DFT results

| formula | space group | system | functional | density of states at the Fermi level [states/(eV atom)] |
|---|---|---|---|---|
| cobalt monoaluminide (CoAl) | Pm-3m, no. 221 | freestanding [111]-oriented nanowire, 0.84 nm in diameter,, Al12Co12 per period, 24 atoms in total | RPBE on rescaled PBEsol geometries | 0.824 |